Simulation summary

Task: estimate the HSE06 result for a Ca_{Al}-Zr_{Al} pair in α-Al2O3 (charge +2, spin 1, about C1 symmetry, nucleus: Al with 6 O at 1.80 to 2.03 Å, 1.97 Å from the atom with the most spin, mean of 2 alike) (remark: the isotropic part lacks core polarization).
Answer: isotropic hyperfine parameter a for ²⁷Al -8.02 MHz and b(²⁷Al) = (A∥ − A_iso)/2 -0.31 MHz

Task: estimate the PBEsol on HSE06 geometries result for the Au_{Al} defect in wurtzite AlN [P63mc] (charge -1, spin 1/2, about C3v symmetry, nucleus: Al with 4 N at 1.86 to 1.91 Å, 3.11 Å from the atom with the most spin, mean of 3 alike) (remark: the isotropic part lacks core polarization).
Answer: isotropic hyperfine parameter a for ²⁷Al -9.59 MHz and b(²⁷Al) = (A∥ − A_iso)/2 -0.44 MHz